Simulation summary

| Formula | Case | Functional | Remark | Result |
|---|---|---|---|---|
| CHCCCH₂CHC* → CCHCH₂CC* + CH* on Ir(111) | - | r2SCAN+rVV10//rev-vdW-DF2 | the same calculation in rev-vdW-DF2 missed its lab check | activation barrier from the adsorbed reactant 1.27 eV |
| N–O bond cleavage in adsorbed NO on Ru(101̄1), leaving N* and O* | - | r2SCAN+rVV10//rev-vdW-DF2 | the same calculation in rev-vdW-DF2 missed its lab check | activation barrier from the adsorbed reactant 0.19 eV |
| the reaction Al(CH3)2ClF* → Al(CH3)ClF* + CH3* on Al-terminated RuAl(100) | - | rev-vdW-DF2 | this method missed its lab check | activation barrier from the adsorbed reactant 0.50 eV |
| reaction AlH(Me-amd)* → Al(Me-amd)* + H* on Al/Sc-terminated Al3Sc(111) | Me-amd: N,N'-dimethylacetamidinate | rev-vdW-DF2 | this method missed its lab check | activation barrier from the adsorbed reactant 0.60 eV |
| the reaction Ni(CH2CHCH2)(CH2CHCH)* → Ni(CH2CHCH2)* + CH2CHCH* on Ni/Si-terminated NiSi(111) | - | RPBE//rev-vdW-DF2 | - | activation barrier from the adsorbed reactant 0.06 eV |
| cyclo[C(CCHO)CCHCHCH]_ads → cyclo[C(CCO)CCHCHCH]_ads + H_ads at the rhodium (211) surface | - | optB88-vdW//rev-vdW-DF2 | the same calculation in rev-vdW-DF2 missed its lab check | activation barrier from the adsorbed reactant 0.75 eV |
| the reaction BH2F* → BHF* + H* on Mo(321) | - | r2SCAN+rVV10//rev-vdW-DF2 | the same calculation in rev-vdW-DF2 missed its lab check | activation barrier from the adsorbed reactant 0.01 eV; energy of the transition state relative to the gas-phase reactant -2.22 eV |
| the reaction CHNH2* → CHNH* + H* on Cu(111) | - | RPBE//rev-vdW-DF2 | - | activation barrier from the adsorbed reactant 1.15 eV |
| reaction TaH3(Cp)* → TaH2(Cp)* + H* on Si-terminated TaSi2(10-12) | - | RPBE//rev-vdW-DF2 | the surface itself rearranges | activation barrier from the adsorbed reactant 0.22 eV |
| Si–F bond scission in SiF* to give Si* and F* on Co/Si-terminated CoSi(100) | - | optB88-vdW//rev-vdW-DF2 | the same calculation in rev-vdW-DF2 missed its lab check | activation barrier from the adsorbed reactant 0.66 eV |
| the reaction MoBr3* → MoBr2* + Br* on Si-terminated tetragonal MoSi2(112) | - | r2SCAN+rVV10//rev-vdW-DF2 | the same calculation in rev-vdW-DF2 missed its lab check | activation barrier from the adsorbed reactant 0.08 eV |
| the reaction Ni(iPr-amd)2* → Ni(CH3CH(CH2)NC(CH3)NCH(CH3)CH3)(iPr-amd)* + H* on Al/Ni-terminated NiAl(110) | iPr-amd: N,N'-diisopropylacetamidinate | optB88-vdW//rev-vdW-DF2 | the same calculation in rev-vdW-DF2 missed its lab check | activation barrier from the adsorbed reactant 1.09 eV; energy of the transition state relative to the gas-phase reactant -1.27 eV |
| elementary step AlBr* → Al* + Br* on the Al-terminated (110) surface of Al₃Ta | - | r2SCAN+rVV10//rev-vdW-DF2 | the same calculation in rev-vdW-DF2 missed its lab check; the surface itself rearranges; the saddle is mainly another motion than the bond's breaking | activation barrier from the adsorbed reactant 0.16 eV |
| surface reaction CHNH* → CNH* + H* on the Al-terminated γ-TiAl(110) surface | - | optB88-vdW//rev-vdW-DF2 | the same calculation in rev-vdW-DF2 missed its lab check | activation barrier from the adsorbed reactant 0.29 eV |
| CH₃N(C)CH₂CCH₂(ads) → CH₃N(C)CH₂CCH(ads) + H(ads) on the Ni(111) surface | - | r2SCAN+rVV10//rev-vdW-DF2 | the same calculation in rev-vdW-DF2 missed its lab check | activation barrier from the adsorbed reactant 0.20 eV |
| elementary step CH₂C(CH)O* + * → CH₂CCH* + O* on NiSi₂(111) with Si termination | - | optB88-vdW//rev-vdW-DF2 | the same calculation in rev-vdW-DF2 missed its lab check | activation barrier from the adsorbed reactant 1.12 eV |